DFT results

We ran hybrid DFT (HSE06) on Cl on O's site next to a vacancy of O in monoclinic ZrO2 (P21/c) (charge +2, spin 1/2, on the O site with 3 Zr at a mean 2.09 Å and the O site with 3 Zr at a mean 2.09 Å, about C1 symmetry, nucleus: O with 4 Zr at 2.08 to 2.33 Å, 5.63 Å from the atom with the most spin) and found that its net p spin on the atom (in its PAW sphere) is 0.004 electrons.